Calculated properties

rhombohedral MgHg$_3$S$_2$Te$_2$ (R3m), -2% equibiaxial strain in (0001) by r2SCAN -> ε$_{zz}$ (z normal to the (0001) plane) 1.762 %
rhombohedral Ba$_2$LaNbO$_6$ (R$\bar{3}$), -0.8% equibiaxial strain in (0001) by r2SCAN -> ε$_{zz}$ (z normal to the (0001) plane) 0.903 %
trigonal LaHfNbO$_6$ (P$\bar{3}$1c), +0.5% equibiaxial strain in (0001) by r2SCAN -> ε$_{zz}$ (z normal to the (0001) plane) -0.627 %
wurtzite aluminium antimonide (P6$_3$mc), -0.75% equibiaxial strain in (0001) by r2SCAN -> ε$_{zz}$ (z normal to the (0001) plane) 0.326 %
rhombohedral SnSb$_2$Te$_4$ (R$\bar{3}$m), -1.2% equibiaxial strain in (0001) by r2SCAN+rVV10 -> ε$_{zz}$ (z normal to the (0001) plane) 1.315 %
rhombohedral KZn2BO3Cl2 (R32, No. 155), -0.75% biaxial strain in the (0001) plane by HSE06 -> ε$_{zz}$ (z normal to the (0001) plane) 0.940 %
hexagonal La3CuSnSe7 (P63), -1.2% biaxial strain in the (0001) plane by r2SCAN -> ε$_{zz}$ (z normal to the (0001) plane) 2.113 %
hexagonal Pt$_5$In (P$\bar{6}$2m), -0.8% equibiaxial strain in (0001) by r2SCAN -> ε$_{zz}$ (z normal to the (0001) plane) 0.989 %
trigonal InAlMo$_2$O$_8$ (P$\bar{3}$m1), +0.5% equibiaxial strain in (0001) by r2SCAN -> ε$_{zz}$ (z normal to the (0001) plane) -0.528 %
SrAl2C2 (P-3m1), +1% biaxial strain in the (0001) plane by r2SCAN -> ε$_{zz}$ (z normal to the (0001) plane) -0.346 %
hexagonal Ti$_3$C$_2$Ge (P6$_3$/mmc), -1.6% equibiaxial strain in (0001) by r2SCAN -> ε$_{zz}$ (z normal to the (0001) plane) 0.882 %
AlB2-type ScB2 (P6/mmm), -0.8% biaxial strain in the (0001) plane by PBEsol -> ε$_{zz}$ (z normal to the (0001) plane) 0.303 %